An O atom (bonded to 3 Ga and 1 Zn; to 2 Ga and 2 Zn without the defect; 3.39 Å from the defect) at interstitial H (charge +1; as a hydroxyl; nearest metals Ga at 2.4 Å, Ga at 2.4 Å, Ga at 2.5 Å, Ga at 2.9 Å and Zn at 3.1 Å) in amorphous gallium-zinc oxide (5:1 Ga:Zn) was studied in LAK on r2SCAN geometries (remark: such values missed their lab check; a learned potential made the glass), where its oxygen-17 quadrupolar coupling C_Q equals -3.37 MHz. Within rev-vdW-DF2//r2SCAN+rVV10, the reaction NH3(g) → NH2* + H* (dissociative adsorption; NH2 goes to the Ga atom and H to the N atom) at two bonded surface atoms (bare Ga and bare N) on pristine GaN(10-10) surface with +1.5% strain applied in the surface plane (1.35 nm² simulation cell) (remark: not checked against measurements) is found to have an adsorption energy of the reactant before it reacts (negative values mean binding) of -1.46 eV and a product energy referenced to the separated reactants of -1.74 eV. Within one-shot HSE06 on r2SCAN+rVV10 orbitals and geometries, a slab model of the monoclinic HfO2 (001) surface (P21/c, free-standing, 6 cation layers) (2 × 1 lateral supercell, no passivation, Ta_Hf ×1 and N_O ×1 per 53 Å² cell, dopants in the outermost cation plane) (remark: the same calculation in r2SCAN+rVV10 missed its lab check) is found to have a segregation energy from the film center, negative if favorable of -0.670 eV per Ta. N_i point defect near the SiO2-on-Si3N4 interface (interface 1, depth 5.9 Å (a-Si3N4), coordinated by 3 Si at charge +1 and by 3 Si at charge -1, EF = a-Si3N4 VBM, N2 reference molecules) was studied in DFT (r2SCAN) (remark: one site in one model; the defect moves or rebonds away from this site; not checked against measurements), where its E^f (q = +1) equals 1.57 eV.